DFT results

| Crystal | Symmetry | Case | Method | Result | experimental value |
|---|---|---|---|---|---|
| YCuS2 | Pnma, #62 | - | r²SCAN, of the electrons alone, at long wavelengths | optical anisotropy Δn 0.183; RI 2.679 | - |
| Th2BiSb | P4/mmm, #123 | - | r²SCAN, harmonic | r2SCAN-calculated lowest optical vibrational frequency at Γ (minus sign for imaginary modes) 33 cm-1; highest Γ-point phonon frequency without LO-TO splitting (r2SCAN) 145 cm-1; DFT (r2SCAN) frequency of the lowest-lying period-doubling lattice mode (imaginary taken as negative) 27 cm-1; r2SCAN most negative phonon frequency (0 if no imaginary modes) 0 cm-1; highest r2SCAN phonon frequency 145 cm-1; average phonon frequency (r2SCAN) 92 cm-1 | - |
| Rb2Ge2Si2O7 | P-3m1, #164 | - | G0W0 with the Bethe-Salpeter equation (from r²SCAN) | lowest direct exciton energy (G0W0+BSE) 5.24 eV; theoretical exciton binding energy Eb accounted for in the optical band gap 0.88 eV | - |
| YAgSn2 | P4/mmm, #123 | - | r²SCAN | ΔEf -0.43 eV per atom | - |
| elpasolite cesium sodium yttrium fluoride | Fm-3m, #225 | - | HSE06, of the electrons alone, at long wavelengths | optical anisotropy Δn 0.000; RI 1.460 | - |
| K16Pb12SiO4 | P-43n, #218 | element: K | a learned potential, harmonic, on a structure that the potential relaxed and DFT didn't | lowest Γ-point optical phonon frequency from a machine-learned potential (negative if imaginary) -31 cm-1; highest Γ-point phonon frequency without LO-TO splitting (machine-learning potential) 811 cm-1; minimum phonon frequency over cell-doubling q-points with a machine-learned interatomic potential (negative values denote imaginary frequencies) -32 cm-1; most negative phonon frequency (MLIP, 0 if no imaginary modes) -32 cm-1; highest phonon frequency from a machine-learned interatomic potential 816 cm-1 | - |
| niobium monohydride (NbH) | Cmme, #67 | - | r²SCAN | calculated density 7.47 g cm⁻³; formation energy with respect to competing phases 72 meV per atom; E_coh 4.59 eV per atom; total density of states (TDOS) at EF 0.21 per eV per atom | NbH (phase not stated): density 7.6 g/cm³ |
| Ca2Ir | I4/mcm, #140 | - | r²SCAN+rVV10 | mean atomic volume 24.8 Å3/atom | - |
| tritin tetroxide (Sn3O4) | P21/c, #14 | - | r²SCAN | net magnetization 0.00 μB per atom | - |
| LaRu2Si2 | I4/mmm, #139 | - | PBEsol, quasi-harmonic to first order | average linear thermal expansion coefficient at 300 K (PBEsol) 6.9 10⁻⁶/K; mean linear CTE (300–1000 K, PBEsol) 7.3 10⁻⁶/K; PBEsol Grüneisen parameter γ at 300 K 1.25; αV BT (300 K, PBEsol) 2.68 MPa/K | - |
| Li3FeF6 | R3 | - | HSE | net magnetization 0.00 μB per atom | - |
| NaCuS | Cmcm, #63 | - | an independent-particle absorption spectrum (r²SCAN+rVV10, shifted to HSE06's gap) | Δn(589 nm) 2.560; refractive index n (λ = 589 nm) 3.17; theoretical absorption onset offset E_onset − Eg 0.28 eV | - |
| In3OBr | R3m, #160 | gap: own, wavelength: 589, thickness: 500 | r²SCAN with independent particles and r²SCAN's gap | IPA optical dielectric constant 9.19 | - |
| Li6AgBiO6 | R-3m | - | r²SCAN, averaged at 300 K | average hole effective mass 1.83 mₑ | - |
| defect chalcopyrite HgAl2S4 | - | - | r²SCAN+rVV10 | highest hole effective mass in any crystal direction 2.35 mₑ; energy separation between the highest and second-highest valence bands at the VBM k-point 0.32 eV; smallest direct gap between the first and second conduction bands near the band edge 1.36 eV; closest approach in energy of the top valence band to the next lower band around the VBM 0.00 eV | - |
| AgZnGaTe3 | C2221, #20 | - | DD-RSH-CAM with spin-orbit coupling | theoretical DD-RSH-CAM minimum direct gap minus fundamental gap 0.00 eV | - |
| monoclinic aluminum niobate | - | - | r²SCAN | electronic contribution to the dielectric constant from r2SCAN 3.90 | - |
| GaTeCl | Pnnm, #58 | - | rev-vdW-DF2 | ΔEf -0.76 eV per atom | - |
| Li6SiO4Cl2 | F-43m, #216 | - | r²SCAN+rVV10 | ηQ(Li) 0.21; ⁷Li QCC 0.418 MHz | - |
| Hg3GeF6 | Cmmm, #65 | - | rev-vdW-DF2 | calculated density 6.69 g cm⁻³; formation energy with respect to competing phases 56 meV per atom | - |
| lithium metaborate (LiBO2) | Pna21, #33 | - | r²SCAN | net magnetization 0.00 μB per atom | - |
| Sb3AsO6 | P1, #1 | - | r²SCAN, of the electrons alone | optical anisotropy Δn 0.199; RI 2.107 | - |
| Sr2AgPI2 | P63/mmc, #194 | - | r²SCAN+rVV10 | ΔEf -1.39 eV per atom | - |
| InGeS | R-3m, #166 | - | r²SCAN+rVV10 | theoretical E_gap 0.64 eV | - |
| Li2RuSi | P42/mmc, #131 | - | r²SCAN | mean atomic volume 12.1 Å3/atom | - |
| ThNiAsPo2 | Cmcm, #63 | - | r²SCAN+rVV10 | ΔEf -0.70 eV per atom | - |
| CdIn2Sn2 | P-3m1 | - | r²SCAN+rVV10, from the optical spectrum | free-carrier plasma energy 8.46 eV | - |
| yttrium chloride (YCl3) | P63/m, #176 | - | r²SCAN | electronic contribution to the dielectric constant from r2SCAN 3.66 | - |
| Pb2InS2Cl | P3m1, #156 | - | r²SCAN+rVV10 | calculated density 6.22 g cm⁻³; formation energy with respect to competing phases 79 meV per atom; E_coh 3.47 eV per atom | - |
| MgMnI5 | Cm | - | HSE | theoretical E_gap 0.00 eV | - |
| Ru2TiGe | Fm-3m, #225 | wavelength: 633, thickness: 10 | GGA-PBE | solar absorptivity of a planar surface 44 %; luminous transmittance in daylight (10 nm film) 11 %; bandwidth of hyperbolic dispersion 0.00 eV; 633 nm reflectivity contrast between light polarizations 0 points; average 400–700 nm optical absorption per particle volume for a small spherical nanoparticle in water 5.0 μm² per μm³; average 700–1350 nm optical absorption per particle volume for a small spherical nanoparticle in water 1.1 μm² per μm³ | - |
| half-Heusler MgPdSb | F-43m | - | r²SCAN | calculated density 6.72 g cm⁻³; E_coh 3.45 eV per atom; total density of states (TDOS) at EF 0.40 per eV per atom | - |